First-principles data

the reaction HfH(Cp)* → HfH* + (Cp)* on Hf/N-terminated HfN(100) / harmonic transition-state theory on RPBE//rev-vdW-DF2 / base-10 logarithm of the forward reaction rate constant in s⁻¹ at 200 °C: -9.2 / base-10 logarithm of the forward reaction rate constant in s⁻¹ at 300 °C: -5.3 / base-10 logarithm of the forward reaction rate constant in s⁻¹ at 400 °C: -2.5 / log10 of the reverse rate constant in s⁻¹ at 300 °C, per site at unit coverages: 7.0
amorphous Al₂O₃/amorphous InGaZnO₄ heterostructure, In atom (bonded to 4 O at 2.07 to 2.31 Å and 1 S at 2.46 Å; bonded to the added S; 1.2 Å into the amorphous InGaZnO4 from the interface) at an O vacancy with added S (charge 0; 0.3 Å into the amorphous Al2O3 from the interface) in a stack / HSE06 ΔSCF (remark: atoms' shifts narrowly missed their lab check; one small model of the interface; includes a wider rearrangement of the stack) / In 3d chemical shift from the average binding energy in the bulk-like region of the amorphous InGaZnO₄ in the absence of the defect: 0.52 eV
m-O₂Zr, Tc at the Zr position, net spin 2 μB at charge +1 and 3 μB at charge 0 / HISS (remark: from an extrapolated curve; such barriers missed their lab check, and real ones can be far lower) / classical electron capture barrier at charge +1 from the configuration coordinate diagram: 1.20 eV
diamond cubic Si (Fd3̄m), Au–Sb complex (Au_{Si}–Sb_{Si}), charge +1, spin 1/2, about Cs symmetry, nucleus: Si with 4 Si at 2.35 to 2.37 Å, 7.81 Å from the atom with the most spin, mean of 2 alike / r2SCAN on HSE06 geometries (remark: the ground state is unsure) / Voronoi atomic spin population ρ: 0.017 electrons
α-cristobalite SiO₂(101) surface with 4.9 single silanol groups per nm², band of the bend of OH bonded to Si (mixed with the Si-O stretch of OH bonded to Si; motion of the slab's own bonds; the lower in wavenumber of 2 such; 4 modes per cell) at the reacting site after the step O-H* + MoOCl4 → O-MoOCl3* + HCl, 1.6 nm² cell / rev-vdW-DF2 (remark: not checked against measurements; the product may have lower forms) / infrared intensity per cell for polarization perpendicular to the surface: 120 km/mol
β-Si₃N₄(0001) surface terminated with 6.0 NH₂ and 6.0 NH per nm², band of the antisymmetric N-H stretch of weakly hydrogen-bonded NH2 bonded to Si (one mode per cell) at the reacting site before the step N-H* + SiCl4 → N-SiCl3* + HCl, 1.5 nm² cell / DFT-PBEsol / average length of the stretching bonds: 1.023 Å
adsorbed Hf monomer on ML 1T-HfS₂ / HSE06//r2SCAN+rVV10 (remark: the same calculation in r2SCAN+rVV10 missed its lab check on barriers; the program warned about an electronic state; assumes that the spin changes freely along the path) / Ed (hopping, easiest direction): 0.826 eV
InAlP2 (P-4m2), interstitial Ta, in the growth that favours it most, with chemical potentials relative to the elements of -1.29 eV for Ta / r2SCAN with HSE06 band edges (remark: a lower state may be missing; not checked against measurements) / formation energy in the +2 charge state with the Fermi level at the valence band maximum: 2.89 eV / formation energy in the +1 charge state with the Fermi level at the valence band maximum: 4.01 eV / formation energy in the 0 charge state with the Fermi level at the valence band maximum: 5.71 eV / formation energy in the -1 charge state with the Fermi level at the valence band maximum: 7.89 eV / ΔHf (EF = E_VBM + Eg/2): 5.15 eV
amorphous In-Zn oxide (In:Zn = 5:1), O atom (bonded to 4 In; 3.72 Å from the defect) at an O vacancy holding one H (charge +1; as H on metal; the missing O was bonded to 3 In and 1 Zn; nearest metals In at 2.1 Å, In at 2.2 Å, In at 2.6 Å, Zn at 3.3 Å and In at 3.4 Å) / DFT (r2SCAN) (remark: such values missed their lab check; a learned potential made the glass) / ¹⁷O quadrupolar coupling constant C_Q: -2.37 MHz / electric field gradient asymmetry parameter: 0.78
amorphous In-Ga-Zn oxide (In:Ga:Zn = 2:3:1), In atom (bonded to 6 O; 3.88 Å from the defect) at an O vacancy (charge +2; the missing O was bonded to 2 In, 1 Ga and 1 Zn; nearest metals In at 2.3 Å, Zn at 2.3 Å, In at 2.9 Å, Ga at 2.9 Å and Ga at 3.4 Å) / LAK on r2SCAN geometries (remark: such values missed their lab check, which had only other elements; a learned potential made the glass) / C_Q(¹¹⁵In): -145 MHz
reaction Pt(CH2CHCH2)2(g) + 1/2 O2(g) → Pt(s) + 2 CH2CCH2(g) + H2O(g) / r2SCAN+rVV10//rev-vdW-DF2 (remark: this method missed its lab check, putting depositions too far uphill) / ΔE_rxn (electronic): -0.45 eV / reaction Gibbs energy at 200 °C with all gaseous species at partial pressures of 1 bar: -1.83 eV / reaction Gibbs energy at 300 °C with all gaseous species at partial pressures of 1 bar: -2.09 eV / reaction Gibbs energy at 400 °C with all gaseous species at partial pressures of 1 bar: -2.35 eV
clean Ru(0001) surface, N atom (bonded to 2 C and Zr) of intact adsorbed ZrCp(NMe2)3, coverage 0.99 per nm² / r2SCAN on r2SCAN+rVV10 geometries (remark: partly dissociated, with a bond stretched by over 18%; the hole is probably overscreened in this small cell; a charge-transfer final state, so the main line may lie higher) / final-state Bader charge of N, including the core-hole charge: -1.20 e / increase in the adsorbate's Bader electron population with the core hole (an overestimate of the charge transfer): 0.82